First-principles data

AgAu3C4N4S4 (Pm) | DFT (r2SCAN) (remark: doubtful: the cell and its end members may not have kept one structure) | mixing energy relative to AgCNS and AuCNS in the Pnnm structure: 5.156 meV/atom